DFT results

Task: estimate the rev-vdW-DF2 result for CCN adsorbed on Ru(0001).
Answer: shortest bond from adsorbate C to surface Ru 2.03 Å, C-C bond length within the adsorbate 1.40 Å and C-N bond length within the adsorbate 1.17 Å